Crystal; Space group; Method; Remark; Result
tetragonal ZnAgMg4; I422; r2SCAN; -; "plasma energy 6.52 eV; root-mean-square Fermi velocity 10.5 ×10⁵ m/s; interconnect figure of merit ρλ 12.8 ×10⁻¹⁶ Ω m²; ω_p,min 6.10 eV; plasma frequency along the direction where it is highest 6.72 eV; ρ_0λ along the best axis 12.2 ×10⁻¹⁶ Ω m²"
NaTl2BiF6; P21/c; r2SCAN; -; "ΔE_hull 33 meV/atom; cohesive energy per atom 3.66 eV per atom; density ρ 7.01 g/cm^3; spin-orbit-corrected formation energy per atom -2.280 eV per atom"
orthorhombic AuPdZrSc; Pmm2; r2SCAN; -; net magnetic moment μ 0.00 μ_B/atom
monoclinic In9Ir2; P21/c; r2SCAN; -; "Bader volume averaged over Ir sites 23.4 Å^3; Bader volume averaged over In sites 21.6 Å^3"
Sr2ScAg3Sb4; P-4m2; r²SCAN+rVV10; -; "strontium 4d density of states at the Fermi energy per eV per strontium atom 0.36; scandium 3d density of states at the Fermi energy per eV per scandium atom 1.71; silver 4d density of states at the Fermi energy per eV per silver atom 0.035; antimony 5s density of states at the Fermi energy per eV per antimony atom 0.029; antimony 5p density of states at the Fermi energy per eV per antimony atom 0.18"
monoclinic Ni4Y3Gd; Pm; r2SCAN; -; "plasma energy 3.23 eV; root-mean-square Fermi velocity 3.40 ×10⁵ m/s; interconnect figure of merit ρλ 17.1 ×10⁻¹⁶ Ω m²; ω_p,min 2.59 eV; plasma frequency along the direction where it is highest 3.54 eV; ρ_0λ along the best axis 14.4 ×10⁻¹⁶ Ω m²"
cubic AlNiCoZr; F-43m; r2SCAN; -; net magnetic moment μ 0.50 μ_B/atom
tetragonal CuCrCaAs2; I-4m2; r2SCAN; -; "magnitude of e²qQ/h at the Cr site 7.88 MHz; maximum chromium nuclear quadrupole resonance (NQR) frequency 3.94 MHz; principal EFG component V_zz at the Cu site 2.24 ×10²¹ V/m²; asymmetry parameter of the electric field gradient at Cu 0.00; magnitude of e²qQ/h at the Cu site 11.9 MHz; maximum copper nuclear quadrupole resonance (NQR) frequency 5.96 MHz"
rhombohedral Ga3MnSc4; R-3m; r2SCAN; -; volume 18.9 Å³/atom
Hg2ReO5(OH); Cm; r²SCAN+rVV10; -; formation energy -1.10 eV per atom
monoclinic ZnNdB5O10; P21/c; r2SCAN; 4f levels left out; "ΔE_hull 0.0 meV/atom; density ρ 4.51 g/cm^3"
tetragonal Ag4Mg3Ge; I4/mmm; r2SCAN; -; "spectral extent of optical hyperbolicity 0.00 eV; interband ε_2 averaged over 800–2500 nm 37"
monoclinic BeTlCl3; C2/m; r²SCAN+rVV10; -; "Bader volume averaged over Tl sites 30.1 Å^3; Bader volume averaged over Be sites 1.8 Å^3; Bader volume averaged over Cl sites 29.4 Å^3"
tetragonal Au5Mn3; P4/mmm; r2SCAN; -; bulk modulus 129 GPa
Rb3TlBi2Se6; C2/m; r²SCAN+rVV10; -; "ΔE_hull 42 meV/atom; cohesive energy per atom 3.02 eV per atom; density ρ 6.01 g/cm^3; spin-orbit-corrected formation energy per atom -0.784 eV per atom"
monoclinic UCaNa2Te4; P2/m; r²SCAN+rVV10; -; computed band-gap energy 0.00 eV
TiPtSi; Pnma; r2SCAN; -; "3d-projected electron count per Ti site in the occupied bands 2.9; normalized first moment of the occupied Ti 3d projected density of states about E_F -1.98 eV; 5d-projected electron count per Pt site in the occupied bands 8.9; normalized first moment of the occupied Pt 5d projected density of states about E_F -4.73 eV; 3p-projected electron count per Si site in the occupied bands 3.1; normalized first moment of the occupied Si 3p projected density of states about E_F -4.28 eV"
Tl6PbBr8; R-3; HSE06; -; "computed smallest direct gap 3.65 eV; computed E_gap with SO coupling 3.17 eV; computed minimum vertical band gap in the presence of SOC 3.17 eV"
Sr3Tc2O7; I4/mmm; HSE06; -; computed band-gap energy 2.97 eV
cubic Rh2MnZr; Fm-3m; r2SCAN; -; "Bader volume averaged over Zr sites 12.4 Å^3; Bader volume averaged over Mn sites 11.8 Å^3; Bader volume averaged over Rh sites 19.7 Å^3"
tetragonal Zn2AuMg3; P4/mmm; r2SCAN; -; "ε″ (interband, 0.5 eV) 96; ε″ (interband, 0.75 eV) 86; ε″ (interband, 1 eV) 67; ε″ (interband, 1.25 eV) 41; ε″ (interband, 1.5 eV) 24; ε″ (interband, 2 eV) 11"
MgAl2TeO6; C2/c; r2SCAN; -; electronic band gap at the r2SCAN level without SOC 3.72 eV
Ba2TiS4; I4/mmm; r²SCAN+rVV10; -; splitting of the top two valence bands 0.12 eV
rhombohedral MoCoF6; R-3; r²SCAN+U; -; "magnitude of e²qQ/h at the Mo site 9.23 MHz; maximum molybdenum nuclear quadrupole resonance (NQR) frequency 2.77 MHz; principal EFG component V_zz at the F site 10.4 ×10²¹ V/m²; asymmetry parameter of the electric field gradient at F 0.16"
monoclinic W2AcTlO8; C2/c; r2SCAN; -; "DOS effective mass m_d* of the conduction band 2.5 m_0; 300 K effective density of conduction-band states N_C 9.8e+19 cm^-3; splitting between the lowest and second-lowest conduction bands 0.12 eV; m_h 4.9 m_0; density-of-states mass m_d* for holes 11 m_0; effective density of states for holes at T = 300 K 9.5e+20 cm^-3"
monoclinic ZnNb3Ta6; P21/m; r2SCAN; -; "minimum tantalum–zinc bond distance d_min 2.76 Å; minimum tantalum–niobium bond distance d_min 2.77 Å; d_NN(Ta–Ta) 2.78 Å"
NaCoF6; R-3m; r²SCAN+U; -; electron effective mass m* 24.00 m_0
monoclinic LaAs3; C2/m; r2SCAN; -; bulk modulus 68 GPa
Mg5Ni9P7; P-6; r2SCAN; -; "ε″ (interband, 0.5 eV) 48; ε″ (interband, 0.75 eV) 39; ε″ (interband, 1 eV) 38; ε″ (interband, 1.25 eV) 29; ε″ (interband, 1.5 eV) 24; ε″ (interband, 2 eV) 12"
orthorhombic SiH2S; Pmmn; r²SCAN+rVV10; -; "average Bader charge of Si 2.73 e; average Bader charge of H -0.67 e; average Bader charge of S -1.39 e"
orthorhombic NiTiSc; Pnma; r2SCAN; -; "elastic constant C44 60.6 GPa; elastic constant C55 28.2 GPa; elastic constant C66 56.3 GPa"
ferroelectric KDP (potassium dihydrogen phosphate); -; r2SCAN; -; "average Bader charge of K 0.90 e; average Bader charge of H 0.67 e; average Bader charge of P 3.86 e; average Bader charge of O -1.52 e"